Calculated properties

r²SCAN gives an O atom (bonded to 1 In and 2 Ga; 3.40 Å from the defect) at an O vacancy holding one H (charge -1; as H on metal; the missing O was bonded to 1 In, 1 Ga and 2 Zn; nearest metals Ga at 1.9 Å, Zn at 2.1 Å, In at 2.3 Å, Ga at 2.4 Å and Zn at 2.5 Å) in InGaZnO₄ (amorphous, quench rate = 270 K/ps) (remark: not checked against measurements; a learned potential made the glass; metals trap two of the electrons, and in HSE06 such forms are almost never as stable as charge +1; without the cell's charged background, about 0.2 eV higher per unit of positive charge; with the core hole its sign may differ) an initial-state ΔBE(O 1s) vs. the O mean in the defect-free film of -0.20 eV and an initial-state contribution to the O 1s binding energy shift, referenced to the same atom with no defect present of -0.13 eV.